Zn2Cd2SeTe3 (C2) was studied in HSE06, where its avg. NN distance at the Se site (4 neighbors) equals 2.591 Å. Within r2SCAN, MgCdHg2Se4 (Cm) is found to have an avg. NN distance at the Se site (4 neighbors) of 2.647 Å.